First-principles data

formula  case  method  remark  result
a (111) superlattice of perovskite SrTiO3 and SrHfO3  1 and 3 cation planes in turn, stress-free, space group P21/c, pseudocubic axes a ≤ b ≤ c, single domain at 0 K and fixed strain  r2SCAN+rVV10 with PBEsol's Born charges and ε∞  not checked against measurements; omits the quantum motion that keeps real SrTiO3 non-polar  lowest principal static dielectric constant 34.6; principal static dielectric constant ε2 (ε1 ≤ ε2 ≤ ε3) 40.2; max. principal static k-value 45.3
monoclinic HfO₂  B at an interstitial site, total magnetic moment 1 μB for q = -2 and 0 μB for q = -3, metastable configuration at q = -2  HISS  one charge is never the lowest (negative U); such values missed their lab check  reorganization energy in charge state -2, from the optimized geometry of charge state -3 0.97 eV; Huang–Rhys factor in charge state -2, starting from the geometry of charge state -3 29; effective vibrational quantum ħΩ at charge -2 along the generalized coordinate Q between charge states -2 and -3 27 meV; reorganization energy in charge state -3, from the optimized geometry of charge state -2 0.97 eV; Huang–Rhys factor in charge state -3, starting from the geometry of charge state -2 27; effective vibrational quantum ħΩ at charge -3 along the generalized coordinate Q between charge states -2 and -3 29 meV
MeNH2 adsorbed on hydroxylated α-Al2O3(0001), with 15.3 bridging OH per nm²  molecular adsorbate, areal density 0.73 nm⁻²  RPA@PBEsol//r2SCAN+rVV10  not checked against measurements  adsorption energy E_ads (negative = exothermic) -0.41 eV
reaction TiCp(NH)Cl3* → TiCpCl3* + NH* on N/Ti-terminated TiN(100)  -  optB88-vdW//rev-vdW-DF2  the same calculation in rev-vdW-DF2 missed its lab check  activation energy from the adsorbed reactant 2.23 eV